Simulation summary

L10 CoPt [P4/mmm], Mn substituting for Co, 6.25% Mn by r2SCAN → electronic density of states near the Fermi level (within about 0.4 eV) 0.784 states/eV per atom, spin polarization P close to the Fermi level -59.67 %, net spin magnetization integrated over the cell 40.24 μ_B, largest local spin magnetic moment μ_spin 3.821 μ_B